When tetragonal HfSi$_{2}$Ta$_{2}$Zr [I4mm] is calculated with DFT (r2SCAN), the volume is 18 Å³ per atom.
When SrSnSSe [P4/mmm] is calculated with DFT (r2SCAN), the lowest optical phonon at the zone centre (negative if imaginary) is -134.3 cm⁻¹.
We ran DFT (r2SCAN) on monoclinic Li$_{2}$SeSnSrTe$_{3}$ [Cm] and found that its hole mass (harmonic mean over directions) is 0.602 m_e, its highest zone-centre vibration of the computed cell is 324.1 cm⁻¹ and its energy of mixing from Li2SrSnSe4 and Li2SrSnTe4 in the I-42m structure is 8.608 meV/atom.
When monoclinic GeSSnTe [Cm] is calculated with AFQMC, the cohesive energy is 3.468 eV/atom.